First-principles data

At the r2SCAN level, orthorhombic Mn2Ga2AlIn (Pmm2) (ordered Pmm2 structure with 0% unlike-atom pairs) shows a N(E) within ~0.4 eV of EF of 0.477 states/eV per atom, a spin polarisation of the electronic states near the Fermi level of -21.98 % and a largest single-site spin moment (m_max) of 2.709 μ_B.
At the OFR2 level, cubic MnF3 (Pm-3m) (without spin polarization) shows a N(E) within ~0.4 eV of EF of 1.275 states/eV per atom.
According to rev-vdW-DF2, monoclinic TiSn3S4Se4 (Pm) (ε = +3% along [010], all other strain components zero) has a N(E) within ~0.4 eV of EF of 0.329 states/eV per atom, an E(ε) − E(0) of 6.212 meV per atom and an applied uniaxial stress (σ > 0 for tension) of 2.661 GPa.
At the r²SCAN+SOC level, trigonal Pb4Si7C (P3m1) shows a N(E) within ~0.4 eV of EF of 0.177 states/eV per atom.
According to PBEsol, rhombohedral Ti3Ni4 (R-3) (at 9 GPa) has a N(E) within ~0.4 eV of EF of 0.864 states/eV per atom.
At the N12 level, orthorhombic Fe5Ni4Si3 (Imm2) (ordered Imm2 structure with 67% unlike-atom pairs) shows a N(E) within ~0.4 eV of EF of 0.916 states/eV per atom, a spin polarisation of the electronic states near the Fermi level of -44.68 % and a largest single-site spin moment (m_max) of 2.410 μ_B.
At the PBEsol level, Pt12In2AlGa (I4/mmm) shows a N(E) within ~0.4 eV of EF of 0.626 states/eV per atom.
According to vdW-DF2, triclinic Fe4Co6NiPd5 (P-1) has a N(E) within ~0.4 eV of EF of 1.035 states/eV per atom, a spin polarisation of the electronic states near the Fermi level of -69.26 % and a largest single-site spin moment (m_max) of 2.708 μ_B.
According to LDA, monoclinic In5GaN5As (Cm) (-1% isotropic strain within the (001) plane) has a N(E) within ~0.4 eV of EF of 0.074 states/eV per atom.
According to SOGGA, rhombohedral Ba6Re2N6O (R-3) ((0001) plane strained biaxially by +1.6%, remaining dimensions unchanged) has a N(E) within ~0.4 eV of EF of 0.550 states/eV per atom and a largest single-site spin moment (m_max) of 0.000 μ_B.
According to LDA, trigonal NbMo3Se6Te2 (P3m1) (+1.6% isotropic strain within the (0001) plane) (remark: doubtful: the average over energy may be far from the value at the Fermi level itself, and can even change the other way) has a N(E) within ~0.4 eV of EF of 0.245 states/eV per atom.
According to PBEsol, rhombohedral CoAl6 (R-3m) (without spin polarization) has a N(E) within ~0.4 eV of EF of 0.510 states/eV per atom and an energy relative to the ferromagnetically initialized state of 14.53 meV per Co atom.
At the v2-sregTM level, monoclinic Pd8Ag3 (C2/m) shows a N(E) within ~0.4 eV of EF of 1.238 states/eV per atom.
At the PBEsol level, orthorhombic Mo3RuIrPt (Amm2) shows a N(E) within ~0.4 eV of EF of 0.777 states/eV per atom.
According to PBEsol+SOC, trigonal Nb2Sn2S7Se (P3m1) has a N(E) within ~0.4 eV of EF of 0.336 states/eV per atom.
At the HSE06 level, trigonal WMo2O8 (P-3m1) (+1% isotropic strain within the (001) plane) shows a N(E) within ~0.4 eV of EF of 0.205 states/eV per atom.
According to r2SCAN, trigonal PdNi6Si4 (P3m1) has a N(E) within ~0.4 eV of EF of 0.479 states/eV per atom.
According to r2SCAN, monoclinic HfZn3AlGa2 (C2/m) (ordered C2/m structure with 67% unlike-atom pairs) has a N(E) within ~0.4 eV of EF of 0.264 states/eV per atom.
At the r²SCAN+rVV10 level, cubic Hf4NiPd7Sn4 (P-43m) shows a N(E) within ~0.4 eV of EF of 0.385 states/eV per atom.
At the PBEsol level, orthorhombic MnFePtNi (Pmmm) (at 3 GPa) shows a N(E) within ~0.4 eV of EF of 0.918 states/eV per atom and a largest single-site spin moment (m_max) of 3.047 μ_B.
According to optB88-vdW, monoclinic SrPtAl2 (P21/m) (same cell size and shape as SrFeAl2) has a N(E) within ~0.4 eV of EF of 0.476 states/eV per atom.
According to r2SCAN, triclinic MoFe3B4 (P-1) has a N(E) within ~0.4 eV of EF of 0.441 states/eV per atom, a spin polarisation of the electronic states near the Fermi level of -37.70 %, a largest single-site spin moment (m_max) of 2.520 μ_B and a ΔE relative to the Pm configuration of 31.59 meV per atom.
At the PBEsol level, orthorhombic ordered Ta0.5Nb0.5N (Pmm2) (ordered Pmm2 structure with 25% unlike-atom pairs) shows a N(E) within ~0.4 eV of EF of 0.138 states/eV per atom.
According to AM05, trigonal Ti3MoRh2 (P-3m1) has a N(E) within ~0.4 eV of EF of 0.557 states/eV per atom.
According to PBEsol, rhombohedral Cs4AsI (R-3m) has a N(E) within ~0.4 eV of EF of 0.590 states/eV per atom.
According to HSEsol, monoclinic Nb2CoAl4 (Cm) (ferromagnetic (010) planes stacked antiferromagnetically) has a N(E) within ~0.4 eV of EF of 0.246 states/eV per atom and a largest single-site spin moment (m_max) of 1.812 μ_B.
At the HSE06 level, trigonal Cd4Sn2STe5 (P3m1) shows a N(E) within ~0.4 eV of EF of 0.107 states/eV per atom.
At the rev-vdW-DF2 level, triclinic NbSeTe (P1) shows a N(E) within ~0.4 eV of EF of 0.601 states/eV per atom.
According to r2SCAN, tetragonal FePt3Ni12 (P4/mmm) has a N(E) within ~0.4 eV of EF of 1.021 states/eV per atom, a spin polarisation of the electronic states near the Fermi level of -68.47 % and a largest single-site spin moment (m_max) of 3.137 μ_B.
According to HSE06, ZrW2 (P63/mmc) (on the lattice of TiW2) has a N(E) within ~0.4 eV of EF of 0.371 states/eV per atom, a shear modulus (VRH average) of 112.3 GPa, a Hill Young's modulus EH of 300.1 GPa, a single-crystal elastic constant C11 of 483.0 GPa, a single-crystal elastic constant C12 of 222.7 GPa and a single-crystal elastic constant C13 of 218.4 GPa.
According to BEEF-vdW, cubic MnPdNi4 (F-43m) (spin-parallel state) has a N(E) within ~0.4 eV of EF of 1.444 states/eV per atom and a largest single-site spin moment (m_max) of 3.868 μ_B.
At the r2SCAN level, tetragonal Pd12In2AlGa (I4/mmm) shows a N(E) within ~0.4 eV of EF of 0.711 states/eV per atom.